DFT results

With r²SCAN, we obtain for Fe3Al (Fm-3m) ((001) in-plane biaxial strain of +2%, no out-of-plane cell relaxation) (remark: without LO-TO splitting) a highest Γ-point phonon frequency of 342 1/cm. With r²SCAN, we obtain for SrPt3In2 (P6/mmm) a heat of formation of -0.76 eV/atom. With r²SCAN+D3(BJ), we obtain for TaVPt6 (Cmmm) ((001) in-plane biaxial strain of +2.4%, no out-of-plane cell relaxation) a calculated band gap of 0.00 eV. With LDA, we obtain for VMo (P4/nmm) a cell volume per atom of 13.8 Å³/atom. Calculations on La2Se3 (C2/m) (lattice parameters set to Y2Se3 values) with HSE06 yield a calculated smallest direct gap of 2.001 eV. As measured, unstrained La2Se3 (I-43d) has a band gap of 2.3 eV. With optB88-vdW, we obtain for Ba2AuP (R3m) a Hill shear modulus of 14.72 GPa, a VRH-averaged elastic modulus E of 38.60 GPa, a single-crystal elastic constant C11 of 49.90 GPa, a single-crystal elastic constant C12 of 27.53 GPa and a single-crystal elastic constant C13 of 23.91 GPa. With r²SCAN, we obtain for ScZr4NbSi4 (P4/m) a ρph(300 K) in the ab plane of 48.18 μΩ-cm, a ρc (phonon-limited, 300 K) of 65.08 μΩ-cm, an e-ph coupling constant of 0.418 and an electronic MFP λe (T = 300 K) of 3.771 nm. Calculations on Si3C (P-3m1) with HSE12s yield a lowest zone-center optical phonon frequency (negative if imaginary) of 94.25 1/cm. Calculations on SrMgZnSi2 (I-4m2) with r²SCAN yield a calculated band gap of 0.00 eV. Calculations on Nb4Ni (C2/m) (on the lattice of Nb4Pd) with r²SCAN yield a lowest zone-center optical phonon frequency (negative if imaginary) of 96.89 1/cm. With PBEsol, we obtain for HfZrNiS4 (Cm) a cell volume per atom of 18.4 Å³/atom. Calculations on L12 Fe3Ga (Pm-3m) (+1% biaxial strain in the (001) plane) with HSE03 yield a lowest zone-center optical phonon frequency (negative if imaginary) of 191.5 1/cm.